tetragonal CuLaBaO4 (I4mm) by r2SCAN => rms displacement of Ba along c at 298 K 0.065 Å, 298 K rms displacement ⟨u_⊥c²⟩^(1/2) of barium atoms 0.074 Å, rms displacement of La along c at 298 K 0.067 Å, 298 K rms displacement ⟨u_⊥c²⟩^(1/2) of lanthanum atoms 0.075 Å, rms displacement of Cu along c at 298 K 0.083 Å, 298 K rms displacement ⟨u_⊥c²⟩^(1/2) of copper atoms 0.057 Å
monoclinic Nb2TiZnO8 (P2) by r2SCAN => Nb rms displacement from equilibrium along a, ⟨u_a²⟩^(1/2), at 298 K 0.064 Å, b-axis RMS displacement of Nb at 298 K 0.065 Å, rms displacement of Nb along c at 298 K 0.068 Å, O rms displacement from equilibrium along a, ⟨u_a²⟩^(1/2), at 298 K 0.079 Å, b-axis RMS displacement of O at 298 K 0.080 Å, rms displacement of O along c at 298 K 0.077 Å
monoclinic CaGe2NbO7 (C2) by r2SCAN => Nb rms displacement from equilibrium along a, ⟨u_a²⟩^(1/2), at 298 K 0.066 Å, b-axis RMS displacement of Nb at 298 K 0.065 Å, rms displacement of Nb along c at 298 K 0.068 Å, O rms displacement from equilibrium along a, ⟨u_a²⟩^(1/2), at 298 K 0.097 Å, b-axis RMS displacement of O at 298 K 0.094 Å, rms displacement of O along c at 298 K 0.111 Å
monoclinic HgAg2GeS4 (Pc) by r2SCAN => Ag rms displacement from equilibrium along a, ⟨u_a²⟩^(1/2), at 298 K 0.181 Å, b-axis RMS displacement of Ag at 298 K 0.199 Å, rms displacement of Ag along c at 298 K 0.198 Å, Hg rms displacement from equilibrium along a, ⟨u_a²⟩^(1/2), at 298 K 0.179 Å, b-axis RMS displacement of Hg at 298 K 0.189 Å, rms displacement of Hg along c at 298 K 0.188 Å
triclinic In2CuSeS3 (P1) by r2SCAN => Cu rms displacement from equilibrium along a, ⟨u_a²⟩^(1/2), at 298 K 0.127 Å, b-axis RMS displacement of Cu at 298 K 0.144 Å, rms displacement of Cu along c at 298 K 0.131 Å, In rms displacement from equilibrium along a, ⟨u_a²⟩^(1/2), at 298 K 0.127 Å, b-axis RMS displacement of In at 298 K 0.131 Å, rms displacement of In along c at 298 K 0.121 Å
monoclinic Zn2HgSe3 (Cc) by r²SCAN+rVV10 => Hg rms displacement from equilibrium along a, ⟨u_a²⟩^(1/2), at 298 K 0.160 Å, b-axis RMS displacement of Hg at 298 K 0.162 Å, rms displacement of Hg along c at 298 K 0.169 Å, Zn rms displacement from equilibrium along a, ⟨u_a²⟩^(1/2), at 298 K 0.124 Å, b-axis RMS displacement of Zn at 298 K 0.122 Å, rms displacement of Zn along c at 298 K 0.123 Å
Ag2FeGeS4 (I-4) by r2SCAN => rms displacement of Ag along c at 298 K 0.177 Å, 298 K rms displacement ⟨u_⊥c²⟩^(1/2) of silver atoms 0.163 Å, rms displacement of Fe along c at 298 K 0.108 Å, 298 K rms displacement ⟨u_⊥c²⟩^(1/2) of iron atoms 0.114 Å, rms displacement of Ge along c at 298 K 0.100 Å, 298 K rms displacement ⟨u_⊥c²⟩^(1/2) of germanium atoms 0.100 Å
Lu2W3O12 (Pbcn) by r2SCAN => Lu rms displacement from equilibrium along a, ⟨u_a²⟩^(1/2), at 298 K 0.102 Å, b-axis RMS displacement of Lu at 298 K 0.095 Å, rms displacement of Lu along c at 298 K 0.096 Å, W rms displacement from equilibrium along a, ⟨u_a²⟩^(1/2), at 298 K 0.107 Å, b-axis RMS displacement of W at 298 K 0.107 Å, rms displacement of W along c at 298 K 0.102 Å